PBEsol+DMFT gives the (101̄0) face of Y₃NiGa₃Si₂ in P6̄2m, #189 (5.9-Å-thick slab) a maximum PM-phase persistent d-shell moment of 0.034 Bohr magnetons, a maximum instantaneous local moment of a d shell of 1.009 Bohr magnetons and a quasi-particle mass in units of the bare band mass of 1.041.
optB88-vdW gives Hf₃Ta₂Se₁₀ in C2/m, #12 an electronic density of states near the Fermi level (within about 0.4 eV) of 0.308 states/eV per atom.